Simulation summary

rutile TiO2 with 2 Hf for Ti in 8 formula units, one quasi-random cell, stress-free, space group P1, the ideal rutile cell's axes a ≤ b; PBEsol (remark: not checked against measurements; the cell is polar, so this may be a frozen ferroelectric's response; undoped rutile TiO2 comes out much too soft; includes local shifts around the defects); ionic polarisation using formal charges: 12.3 μC cm⁻²
AlN in P6_3mc, #186, ordered alloy with gallium at a site fraction x = 1/6 on the aluminum sublattice, wurtzite, charge-neutral Al5GaN6 supercell, space group P31m, (10-10)[-12-10] shear, other stress components relaxed; PBEsol; τ_true at shear strain γ = 21%: 17.3 GPa; τ_true at shear strain γ = 22.9%: 17.4 GPa; τ_true at shear strain γ = 24.5%: 17.4 GPa; τ_true at shear strain γ = 26.2%: 16.9 GPa; τ_true at shear strain γ = 28%: 15.9 GPa
hexagonal Zr in P6_3/mmc, #194, N_{i}, lowest-energy site, N coordinated by 6 Zr, relative to gas-phase N2; r²SCAN (remark: this method missed its lab check on heats of solution); heat of solution without zero-point correction: -4.15 eV; heat of solution with zero-point correction: -4.14 eV
Pca2₁ ZrO2 with 6.25% Zn on cation sites, compensated by vacancies on 3.12% of O sites, relaxed lattice parameters and positions (zero stress), one Zr30Zn2O62 SQS, no configurational averaging; PBEsol; mean strain-clamped static permittivity, electronic plus ionic: 27.5; long-axis (a) static dielectric constant, strain-clamped: 22.2; constant-strain static dielectric constant, b-axis component: 28.1; static relative permittivity εr along the polar c-axis at constant strain: 32.2